DFT results

WC gives a two-dimensional crystal of SnZrS₄ (+1% equibiaxial in-plane strain) (remark: doubtful: the gap is so narrow that the bands may be inverted) a hole effective mass (harmonic mean over directions) of 0.333 m_0.